DD-PBE0 on HSE06 geometries run on wurtzite GaN (P63mc), Ge on N's site, charge 0, spin 1/2, about C1 symmetry, nucleus: Ga with 3 N at 1.91 to 1.93 Å and 1 Ge at 2.33 Å, 2.33 Å from the atom with the most spin (remark: the isotropic part lacks core polarization) finished: isotropic hf interaction constant a of ⁶⁹Ga = 205 MHz, b(⁶⁹Ga) (axial hf term, A∥ = a + 2b) = 63.6 MHz